Calculated properties

Within r2SCAN+rVV10, cubic Li<sub>3</sub>NbO<sub>4</sub>(100) grown on cubic BN(100) is found to have a work of separation of 1.92 J/m², a shortest distance across of 1.39 Å and an interface dipole of -1.89 eV.